Calculated properties

1. substrate-free HfO₂ film 6 cation layers thick, cut parallel to the (001) plane of the monoclinic P21/c crystal, 2×1 cell, bare, doped with 2 La for Hf and 1 O vacancy per 53 Å² cell, dopants in the second cation layer: PBEsol on r²SCAN+rVV10 geometries (remark: not checked against measurements) La doping energy ΔE with uptake of La₂O₃ (hexagonal) and release of HfO₂ (monoclinic) 0.545 eV per La, vacuum-level offset of the doped film minus that of the undoped film (dopant-side face relative to the opposite face) -1.03 eV
2. MoP (P6̄m2), freestanding 1.43-nm-thick (0001)-oriented thin film, 9-atomic-layer slab, Mo termination on both surfaces, 300 K, current ∥ [112̄0], atomic-sphere projection: r²SCAN fraction of the ballistic conductance carried by layer 1 from the top (Mo) 19.5 %, fraction of the ballistic conductance carried by layer 2 from the top (P) 0.8 %, fraction of the ballistic conductance carried by layer 3 from the top (Mo) 20.0 %, fraction of the ballistic conductance carried by layer 4 from the top (P) 1.1 %, fraction of the ballistic conductance carried by layer 5 from the top (Mo) 17.1 %
3. wurtzite-type ZnO with magnesium substituted on 16.7% of the cation sites, zero stress, one Zn₄₀Mg₈O₄₈ special quasirandom structure (SQS): HSE (remark: not checked against measurements) clamped static relative permittivity perpendicular to the c axis 7.56, clamped static relative permittivity along the c axis 8.53
4. ligand-transfer intermediate in the gas-phase reaction Al(CH₃)₂Cl + Al(C₂H₅)₃ → Al(C₂H₅)(CH₃)₂ + Al(C₂H₅)₂Cl, S = 0, new bonds formed and old bonds not yet broken: PW6B95-D3(BJ)//ωB97X-D3(BJ) (remark: not checked against measurements) ΔH_298 with respect to the isolated reactants -107.4 kJ mol⁻¹
5. Zn-V codoped zincblende AlN with 16.7% and 8.33% of the cations replaced, respectively, zero stress, one Al₃₆Zn₈V₄N₄₈ special quasirandom structure (SQS): HSE06 on r²SCAN+rVV10 geometries (remark: not checked against measurements; a structure has almost no gap, so the k-mesh may be too coarse) E − Ewz 86.1 meV per formula unit
6. diamond cubic Si (Fd3̄m), Cᵢ–Sb_Si, charge 0, Cs symmetry, local vibrational mode: the 3rd highest of 3, mostly of atoms other than the defect's C: PBEsol at r²SCAN's lattice harmonic vibrational frequency (64-site supercell, single k-point) 526 1/cm
7. Rh₂Ge (Pnma), r2SCAN-relaxed structure, b < a < c: LAK + Boltzmann transport with a constant mean free path (remark: not checked against measurements) transverse ordinary magnetoresistance Δρ/ρ0 (three-axis mean, B × mean free path = 100 T·nm) 2.8 %, transverse ordinary magnetoresistance Δρ/ρ0 (three-axis mean, B × mean free path = 1000 T·nm) 63 %, orbital magnetoresistance with field parallel to current (average of three axes, B times mean free path = 100 T nm) 1.2 %, orbital magnetoresistance with field parallel to current (average of three axes, B times mean free path = 1000 T nm) 21 %
8. O vacancy near the amorphous HfO₂/amorphous In₂O₃ interface, 6.5 Å into the amorphous In2O3 from interface 2, total charge 0, reaction: the O vacancy + H2 → 2 H on its cations: RPBE + transition-state theory with a kT/h prefactor (remark: one path at one site in one model; not checked against measurements) log₁₀ of the forward reaction rate (s⁻¹) including zero-point energy at 125 °C 7.2, log₁₀ of the forward reaction rate (s⁻¹) including zero-point energy at 400 °C 9.8, base-10 logarithm of the reverse rate constant (s⁻¹) including zero-point energy at 125 °C 7.9, base-10 logarithm of the reverse rate constant (s⁻¹) including zero-point energy at 400 °C 10.2
9. gaseous Pd(allyl)2, name: bis(allyl)palladium: binary-encounter-Bethe (BEB) theory on Hartree-Fock orbitals with an ωB97M-V threshold (remark: not checked against measurements; Hartree-Fock's electronic state may differ from DFT's) total electron-impact ionization cross section at 50 eV 18.8 Å², total electron-impact ionization cross section at 70 eV 20.0 Å², total electron-impact ionization cross section at 100 eV 19.6 Å², total electron-impact ionization cross section at 200 eV 15.8 Å², total electron-impact ionization cross section at 500 eV 9.41 Å², total electron-impact ionization cross section at 1000 eV 5.74 Å²
10. yttrium-doped ZrO₂ in the polar Pca2_1 phase, Y on 6.25% of cation sites with compensating V_O on 1.56% of O sites, cell and ions relaxed to zero stress, single Zr₃₀Y₂O₆₃ SQS cell, single-domain state, 1 along the long axis, 3 along P measured from the fluorite phase: r²SCAN+rVV10 (remark: not checked against measurements) 33 component of the piezoelectric stress tensor e -1.52 C/m², 31 component of the piezoelectric stress tensor e -1.26 C/m², 32 component of the piezoelectric stress tensor e -1.79 C/m², 15 component of the piezoelectric stress tensor e -0.18 C/m², 24 component of the piezoelectric stress tensor e 0.71 C/m²
11. a-Ga-Zn-O (cation ratio Ga:Zn = 1:1), Ga atom (bonded to 4 O; 3.68 Å from the defect) at an O vacancy (charge +2; the missing O was bonded to 1 Ga and 2 Zn; nearest metals Ga at 1.8 Å, Zn at 2.1 Å, Zn at 2.2 Å, Ga at 3.2 Å and Zn at 3.5 Å): LAK on r²SCAN geometries (remark: such values missed their lab check; a learned potential made the glass) nuclear quadrupole coupling constant C_Q of ⁷¹Ga -20.9 MHz
12. reaction Al(Me-amd)I* → Al(Me-amd)* + I* on Al-terminated θ-CuAl2(001), Me-amd: N,N'-dimethylacetamidinate: r²SCAN+rVV10//rev-vdW-DF2 (remark: the same calculation in rev-vdW-DF2 missed its lab check) ETS − EIS, with the adsorbed reactant as initial state 0.48 eV
13. reaction Ti(CH3CH(CH3)O)2* → Ti(CH3CH(CH3)O)(CH3C(CH3)O)* + H* on Si-terminated C54-TiSi2(111): harmonic transition-state theory on r²SCAN+rVV10//rev-vdW-DF2 (remark: the same calculation in rev-vdW-DF2 missed its lab check on barriers; the barrier may be too low, as DFT didn't follow the whole path) log10 of the rate constant of the forward reaction in s⁻¹ at 200 °C 2.1, log10 of the rate constant of the forward reaction in s⁻¹ at 300 °C 4.1, log10 of the rate constant of the forward reaction in s⁻¹ at 400 °C 5.5, log10(k_rev/s⁻¹) at 300 °C, per site at unit coverages 6.6
14. (100) 180° domain wall in orthorhombic Pca21 HfO₂, with the tetragonal pattern reversed and the polar layers in register, strained across the polar axis by +1.5% along a and 0% along b: r²SCAN+rVV10 average length of the bonds formed by Hf within a ferroelectric domain 2.151 angstrom, lav(Hf), domain wall 2.161 angstrom, average Hf bond length at the saddle point of domain-wall motion 2.152 angstrom
15. a-WO₃ surface (4.1 OH nm⁻²) representing the native oxide of tungsten, reaction aniline → C6H7N(H)* (in which the surface's O-H bond parts, with what it took from the surface in brackets), 1.46 nm² supercell, gas pressure 10 Pa: transition-state theory on rev-vdW-DF2//r²SCAN+rVV10 (remark: this method missed its lab check on sticking probabilities; no saddle was found; one patch of a glass that a learned potential made) log10(r_fwd / s⁻¹) per site at 250 °C, reverse reaction neglected 4.4
16. the gas-phase ligand exchange Ir(acac)(CO)2 + AlI3 → IrI(CO)2 + Al(acac)I2, acac: acetylacetonate: transition-state theory with Eckart tunneling on ωB97M-V//ωB97X-D3(BJ) (remark: not checked against measurements; in ωB97M-V at 300 °C it's limited by collisions, so only an upper bound; one step's saddle wasn't found in DFT; overstated, as the saddle lies below the reactants) log10 P_rxn (per collision, T = 100 °C, high-pressure limit) 0.0, log10 P_rxn (per collision, T = 200 °C, high-pressure limit) 0.0, log10 P_rxn (per collision, T = 300 °C, high-pressure limit) 0.0, log10 P_rxn (per collision, T = 400 °C, high-pressure limit) -0.1